When SrCu2Se2 in No. 15 is calculated with GGA-PBEsol, the average Cu-site bond length (9 nearest neighbors) is 3.004 Å.
We ran r²SCAN on Cu2ZnSi2 in No. 12 and found that its average Cu-site bond length (9 nearest neighbors) is 2.512 Å.